First-principles data

clean m-ZrO₂(-111), surface O atom (bonded to 2 Zr, and to Hf of the adsorbate; 0.1 Å above the adsorbate-free surface's top heavy atom) beside the adsorbed product of the step Hf(NMe2)3* → Hf(NMe2)2* + NMe2* (earlier: Hf(NMe2)4 dissociates at its bond to NMe2), adsorbed at an areal density of 0.75/nm² by r2SCAN+rVV10 (remark: the product may have lower forms) → smallest bonded O–Zr distance 2.10 Å, longest O–Zr bond length 2.26 Å, bond length between surface O and adsorbate Hf 2.00 Å